antiperovskite Ca3NBi (Pm-3m, #221) | PET-OMAD-S (machine-learned potential) | lowest optical phonon at the zone centre (negative if imaginary): 100.3 cm⁻¹
HInO2 (Pmn21), -3.6% biaxial strain in the (001) plane | PBE | lowest optical phonon at the zone centre (negative if imaginary): 102.0 cm⁻¹ | mean electronic relative permittivity: 4.200 | long-wavelength refractive index (mean over directions): 2.049
Hf8Al4CN3 (P-3m1, #164) | SevenNet-l3i5 (machine-learned potential) | lowest optical phonon at the zone centre (negative if imaginary): 29.41 cm⁻¹
wurtzite AlN, -0.5% (0001) biaxial strain | MEAM (force field) | lowest optical phonon at the zone centre (negative if imaginary): 189.3 cm⁻¹
ordered Ga0.5Al0.5As0.5Sb0.5 (P3m1, #156), applied [1-100]–[0001] shear of +5.4% | PW91 | lowest optical phonon at the zone centre (negative if imaginary): 48.58 cm⁻¹
Ge4Sn (I-4m2) | PBEsol | lowest optical phonon at the zone centre (negative if imaginary): 45.32 cm⁻¹
BiAlPAs (Pmm2, #25) | PBE | lowest optical phonon at the zone centre (negative if imaginary): 61.85 cm⁻¹
ordered Mg0.5Zn0.5O (P3m1, #156), -2% uniaxial strain parallel to [0001] | rigid-ion Morse (force field) | lowest optical phonon at the zone centre (negative if imaginary): 144.4 cm⁻¹
RuPt (R-3m) | PBEsol | lowest optical phonon at the zone centre (negative if imaginary): 122.9 cm⁻¹
double perovskite Ba2ScNbO6, +1.6% biaxial strain in (001), no Poisson relaxation | PBEsol | lowest optical phonon at the zone centre (negative if imaginary): 79.64 cm⁻¹ | mean electronic relative permittivity: 5.248 | long-wavelength refractive index (mean over directions): 2.291 | birefringence (extraordinary less ordinary index): 0.009
m-ZrO2 | MACE-MPA-0 (machine-learned potential) | lowest optical phonon at the zone centre (negative if imaginary): 96.37 cm⁻¹
Al2Co (P-3m1, #164) | EAM (force field) (remark: doubtful: it relaxed to a cell whose proportions differ from the given one's by over 8%) | lowest optical phonon at the zone centre (negative if imaginary): 98.86 cm⁻¹
Al3AsSb2 (I-4m2, #119) | WC | lowest optical phonon at the zone centre (negative if imaginary): 59.55 cm⁻¹
ordered Cd0.5Hg0.5S0.5Te0.5 (R3m, #160) | Stillinger-Weber (force field) | lowest optical phonon at the zone centre (negative if imaginary): 55.76 cm⁻¹
ordered Cd0.25Zn0.75Se (Amm2, #38) | PBEsol | lowest optical phonon at the zone centre (negative if imaginary): 21.45 cm⁻¹
MnZn3SeTe3 (Amm2, #38) | PET-OMat-S (machine-learned potential) | lowest optical phonon at the zone centre (negative if imaginary): 35.20 cm⁻¹